Simulation summary

Si₃GeS₈ (space group I4̄2m)
functional: r²SCAN+D3(BJ)
bulk modulus: 36 GPa

Mn₃FeSe₄F₄ (space group P3m1)
functional: TM
electronic DOS in a window of about ±0.4 eV centered on the Fermi energy: 0.545 states/eV per atom
spin polarisation in the vicinity of the Fermi level: 23.07 %
largest atomic spin magnetic moment: 3.875 μ_B